compound, space group, theory, remark, mixing energy relative to NaInP and NaInAs in the C2/m structure [meV/atom]
Na4In4As3P, P1, r2SCAN+D3(BJ), doubtful: it includes the strain energy of another functional's geometry, 1.007